DFT results

bare Ir(111) surface, Br atom (bonded to H, and to Ir of the surface) of intact adsorbed HBr, coverage 0.98 × 10¹⁴ cm⁻² by RPBE ΔSCF on r2SCAN+rVV10 geometries (remark: at best metastable, as a reacted form is lower) => Br 3d5/2 XPS peak position on a Fermi-referenced binding-energy scale calibrated with one measured line 70.46 eV
isolated neutral Hf–Au atom pair, ΔE = E_pair − ΣE_atom, lowest electronic state identified by scalar-relativistic LDA (remark: not checked against measurements) => energy relative to the separated atoms at R = 0.45 Å 7504.2 eV, energy relative to the separated atoms at R = 0.5 Å 5277.6 eV, energy relative to the separated atoms at R = 0.6 Å 2667.8 eV, energy relative to the separated atoms at R = 0.7 Å 1456.3 eV, energy relative to the separated atoms at R = 0.8 Å 830.4 eV, energy relative to the separated atoms at R = 0.9 Å 487.7 eV